First-principles data

When VZr2C2N (space group I4/mmm, #139) is calculated with DFT (PBEsol), the lowest optical phonon at the zone centre (negative if imaginary) is -150.0 cm⁻¹.